Simulation summary

crystal & space group & functional & bulk modulus B0 [GPa] \\
\hline
trigonal ZrTa2 & P-3m1 & r²SCAN & 149 \\
In2Se5 & C2/c & r²SCAN+rVV10 & 20 \\
ScI2 & P-3m1 & r²SCAN+D4 & 16 \\
Ho2MgHfO6 & P21/c & r²SCAN & 164 \\
tetragonal V2Al5Ge & P4/mmm & r²SCAN & 124 \\
tetragonal Li4HgCdSn2S8 & P-4 & r²SCAN+rVV10 & 41 \\
trigonal Ba5Pa4O15 & P-3c1 & r²SCAN & 96 \\
rhombohedral RaAcS2 & R-3m & PBEsol & 61 \\
tetragonal MgZnO2 & I41/amd & r²SCAN & 179 \\
orthorhombic BaPdO2 & Cmcm & r²SCAN & 78 \\
trigonal In2Hf2Ta2N3 & P-3m1 & r²SCAN & 178 \\
monoclinic LiCaLuMg3N4 & Pc & r²SCAN & 117 \\
monoclinic WFe3B4 & Pm & r²SCAN & 246 \\
cubic Y6Pd16Ga7 & Fm-3m & r²SCAN & 124 \\
monoclinic Rb3Mg4Au3Sb2O12 & C2/m & r²SCAN & 108 \\
zircon-type ScAsO4 & - & r²SCAN+rVV10 & 168 \\